Simulation summary

vdW-DF2 predicts that VAu2 (Cmcm) (+3.6% biaxial strain in the (010) plane, other dimensions held) has a mean density of states in a window of roughly ±0.4 eV centred on EF of 0.893 states/eV per atom and a maximum spin magnetic moment on a single atom of 2.368 Bohr magnetons. r²SCAN predicts that Zr8Rh2FeNi (P4212) (-2.25% biaxial strain in the (001) plane) has a mean density of states in a window of roughly ±0.4 eV centred on EF of 1.003 states/eV per atom, an energy relative to the unstrained structure of 16.15 meV per atom and an average in-plane stress (σxx + σyy)/2 (tensile > 0) of -6.171 GPa. r²SCAN gives Zr2Ti2W3N7 (R3m) a mean density of states in a window of roughly ±0.4 eV centred on EF of 0.437 states/eV per atom. HSE predicts that Re3VS4Te4 (R3m) (on the lattice of Re3SnS4Te4) has a mean density of states in a window of roughly ±0.4 eV centred on EF of 0.206 states/eV per atom. mBEEF predicts that Ru6Al5Ge (Cmmm) has a mean density of states in a window of roughly ±0.4 eV centred on EF of 0.636 states/eV per atom. HSE predicts that NbNi2CoAl2 (Pmma, orthorhombic) has a mean density of states in a window of roughly ±0.4 eV centred on EF of 0.427 states/eV per atom. r²SCAN gives FeAl5Cd (Ama2, orthorhombic) a mean density of states in a window of roughly ±0.4 eV centred on EF of 0.313 states/eV per atom. r2SCAN+SOC predicts that Sr2Cu2BiSb (P-4m2, tetragonal) has a mean density of states in a window of roughly ±0.4 eV centred on EF of 0.068 states/eV per atom. r²SCAN predicts that Co8Pd3 (C2/m, monoclinic) has a mean density of states in a window of roughly ±0.4 eV centred on EF of 0.771 states/eV per atom, a spin polarisation of the electronic states near the Fermi level of -69.48 % and a maximum spin magnetic moment on a single atom of 2.013 Bohr magnetons. GGA-PBEsol predicts that CrRu2MgZn (Pmmn, orthorhombic) (+1.5% equibiaxial strain in (100)) has a mean density of states in a window of roughly ±0.4 eV centred on EF of 0.798 states/eV per atom, an energy relative to the unstrained structure of 4.335 meV per atom and an average in-plane stress (σxx + σyy)/2 (tensile > 0) of 3.052 GPa. GFN1-xTB (tight binding) gives Ge3Si2C (P3m1, trigonal) (-1.5% strain applied along the [0001] axis) a mean density of states in a window of roughly ±0.4 eV centred on EF of 0.200 states/eV per atom, an energy relative to the unstrained structure of 2.206 meV per atom and a stress along the uniaxial loading direction (positive for tension) of -2.357 GPa. LDA predicts that Zr2FeAl3 (R-3m, rhombohedral) (up-up-down-down spin configuration) has a mean density of states in a window of roughly ±0.4 eV centred on EF of 1.008 states/eV per atom and a maximum spin magnetic moment on a single atom of 0.956 Bohr magnetons. GGA-PBEsol predicts that Mg6Ir4ZnCdSi4 (Cm, monoclinic) has a mean density of states in a window of roughly ±0.4 eV centred on EF of 0.231 states/eV per atom. HSE predicts that HfZr2Pd4Ge2Si2 (Immm) has a mean density of states in a window of roughly ±0.4 eV centred on EF of 0.241 states/eV per atom. r²SCAN predicts that FePt6Ni (P4/mmm, tetragonal) has a mean density of states in a window of roughly ±0.4 eV centred on EF of 0.995 states/eV per atom, a spin polarisation of the electronic states near the Fermi level of -21.18 % and a maximum spin magnetic moment on a single atom of 3.487 Bohr magnetons. HISS gives CuNiO2 (Pmmm, orthorhombic) (-0.5% strain applied along the [010] axis) a mean density of states in a window of roughly ±0.4 eV centred on EF of 0.211 states/eV per atom. GGA-PBEsol gives Ba2TlSbO6 (P4/mmm, tetragonal) (ordering with P4/mmm symmetry, 67% of pairs unlike) a mean density of states in a window of roughly ±0.4 eV centred on EF of 0.108 states/eV per atom and an E − E(Fm-3m ordering) of 12.35 meV per atom. LDA gives BaCaRu2O6 (Pmn21) (at 7.5 GPa) a mean density of states in a window of roughly ±0.4 eV centred on EF of 0.801 states/eV per atom. rev-vdW-DF2 predicts that Sn3Nb2SSe9 (P3m1) has a mean density of states in a window of roughly ±0.4 eV centred on EF of 0.321 states/eV per atom. rMGGAC predicts that Cr3NbHf2N6 (P3m1, trigonal) (under 5 GPa pressure) has a mean density of states in a window of roughly ±0.4 eV centred on EF of 0.221 states/eV per atom, a spin polarisation of the electronic states near the Fermi level of -27.31 % and a maximum spin magnetic moment on a single atom of 2.605 Bohr magnetons. r2SCAN+D3(BJ) predicts that NbPt3S4Se4 (P-6m2, hexagonal) has a mean density of states in a window of roughly ±0.4 eV centred on EF of 0.576 states/eV per atom. TM predicts that RuCo2IrRh2Al6 (Pmm2, orthorhombic) has a mean density of states in a window of roughly ±0.4 eV centred on EF of 0.279 states/eV per atom. GGA-PBEsol predicts that Ru6Zn5Sn (Cmmm, orthorhombic) has a mean density of states in a window of roughly ±0.4 eV centred on EF of 1.200 states/eV per atom, a spin polarisation of the electronic states near the Fermi level of -7.70 % and a maximum spin magnetic moment on a single atom of 0.413 Bohr magnetons. r²SCAN gives HfTi3V8N4 (I4mm, tetragonal) a mean density of states in a window of roughly ±0.4 eV centred on EF of 0.781 states/eV per atom.